DFT results

Within r²SCAN, tetragonal MgKAs (P4/nmm) is found to have a net magnetic moment of 0.00 μB/atom.
trigonal Ga$_{5}$Co$_{6}$Fe (P$\bar{3}$m1) was studied in r²SCAN (remark: the magnetic order is undecided), where its net magnetic moment equals 0.00 μB/atom.
rhombohedral Sc$_{8}$Sb$_{4}$S$_{3}$ (R$\bar{3}$m) was studied in r²SCAN, where its net magnetic moment equals 0.00 μB/atom.
Within r²SCAN, monoclinic FeW$_{15}$B$_{16}$ (C2) is found to have a net magnetic moment of 0.00 μB/atom.
Within HSEsol, monoclinic TaCu$_{16}$Bi$_{7}$O$_{32}$ (C2) (remark: the magnetic order is undecided) is found to have a net magnetic moment of 0.00 μB/atom.
trigonal AlGePo (P$\bar{3}$m1) was studied in r²SCAN+rVV10, where its net magnetic moment equals 0.00 μB/atom.
Within r²SCAN, Zr3Ni4Ge4 (Immm) is found to have a net magnetic moment of 0.00 μB/atom.
LiGaGe (P63mc) was studied in r²SCAN+rVV10, where its net magnetic moment equals 0.00 μB/atom.
Within r²SCAN+rVV10, orthorhombic FeZrP (Pnma) is found to have a net magnetic moment of 0.00 μB/atom.
calcite-type InBO3 (R-3c) was studied in r²SCAN, where its net magnetic moment equals 0.00 μB/atom.
monoclinic AsTeSe$_{4}$ (C2/m) was studied in r²SCAN+rVV10, where its net magnetic moment equals 0.00 μB/atom.
Within r²SCAN, hexagonal W$_{2}$N$_{3}$ (P6$_{3}$/mmc) is found to have a net magnetic moment of 0.00 μB/atom.